Task: estimate the PBE result for the (001) surface of C49 TiSi$_2$ (Cmcm) (5.4 Å thick).
Answer: surface energy 1.70 J/m²